Calculated properties

According to DD-PBE0, interstitial Cl in amorphous In-Ga oxide (In:Ga = 1:2) (remark: a learned potential made the glass; not checked against measurements; a lower hop is often missed; one hop doesn't show how mobile it is) has a site-to-site standard deviation of the lowest single-hop migration barrier of Cl in charge state -1 of 0.55 eV.